First-principles data

gallium sesquioxide (Ga₂O₃) (Im3̄m, cubic), (310) surface
functional: r²SCAN
surface energy: 0.8 J/m²

TiTa₃C (P4/nmm, tetragonal)
functional: r²SCAN
net magnetization: 0.0 Bohr magnetons per atom